Simulation summary

[LAK] Cd2In3GaO8 in R-3m: calculated direct band gap = 1.823 eV